At the r²SCAN+rVV10 level, the α-PbO2 form of TiO2 co-doped on the Ti sublattice with 2 Ga and 1 W per 8 formula units (most favorable arrangement found, no external stress) (remark: this method missed its lab check; these methods wrongly put other TiO2 phases below rutile; the α-PbO2-type cell's phonons weren't tested) shows an energy with the rutile phase taken as zero of -35.2 meV per formula unit.